First-principles data

the gas-phase dissociative electron attachment e⁻ + La(NH2)3 → La(NH2)2⁻ + NH2
functional: ωB97M-V//ωB97X-D3(BJ)
remark: not checked against measurements
E_th (thermochemical, 0 K): 3.48 eV

gas-phase dissociative ionization e⁻ + isoprene → CH2CHCCH2⁺ + CH3 + 2 e⁻, parent molecule: 2-methyl-1,3-butadiene
functional: PBE0-D3(BJ)//ωB97X-D3(BJ)
E_th (thermochemical, 0 K): 11.29 eV

gas-phase dissociative electron attachment e⁻ + InMe(SH) → In(SH) + CH3⁻
functional: CCSD(T)//ωB97X-D3(BJ)
remark: not checked against measurements
E_th (thermochemical, 0 K): 0.71 eV

the gas-phase ion-pair formation e⁻ + 1-C4F8 → CF3CF2CFCF⁺ (rearranged) + F⁻ + e⁻, parent molecule: octafluoro-1-butene
functional: r²SCAN-D4//ωB97X-D3(BJ)
remark: not checked against measurements
E_th (thermochemical, 0 K): 9.38 eV

gas-phase EI fragmentation pathway CoO(OH) + e⁻ → [CoO]⁺ + OH + 2e⁻
functional: CCSD(T)//ωB97X-D3(BJ)
remark: not checked against measurements; some of this molecule's thresholds have a large triples correction
E_th (thermochemical, 0 K): 12.66 eV

gas-phase dissociative ionization e⁻ + BCl(OiPr) → B(OiPr)⁺ + Cl + 2 e⁻
functional: ωB97M-V//ωB97X-D3(BJ)
remark: not checked against measurements
E_th (thermochemical, 0 K): 11.68 eV

EI fragmentation W(CO)2(NO) + e⁻ → [CO]⁺ + W(CO)(NO) + 2e⁻ (gas phase)
functional: PBE0-D3(BJ)//ωB97X-D3(BJ)
remark: not checked against measurements
E_th (thermochemical, 0 K): 16.16 eV

gas-phase dissociative ionization e⁻ + GaCl(NMe2)2 → GaCl(NMe2)⁺ + NMe2 + 2 e⁻
functional: r²SCAN-D4//ωB97X-D3(BJ)
remark: not checked against measurements
E_th (thermochemical, 0 K): 10.15 eV

gas-phase dissociative electron attachment e⁻ + GaMe(NEt2) → GaMe + NEt2⁻
functional: PBE0-D3(BJ)//ωB97X-D3(BJ)
remark: not checked against measurements
E_th (thermochemical, 0 K): 0.92 eV

gas-phase dissociative electron attachment e⁻ + BCl2(NEtMe) → BCl(NEtMe) + Cl⁻
functional: CCSD(T)//ωB97X-D3(BJ)
remark: not checked against measurements
E_th (thermochemical, 0 K): 1.61 eV

gas-phase dissociative electron attachment e⁻ + PCl2(NHtBu) → PCl(NHtBu) + Cl⁻
functional: B2GP-PLYP-D3(BJ)//ωB97X-D3(BJ)
remark: not checked against measurements
E_th (thermochemical, 0 K): -0.11 eV

gas-phase EI fragmentation CHF2Br + e⁻ → [CHFBr]⁺ + F + 2e⁻
functional: B2GP-PLYP-D3(BJ)//ωB97X-D3(BJ)
remark: this method's mean absolute error is over its lab check's limit
E_th (thermochemical, 0 K): 13.22 eV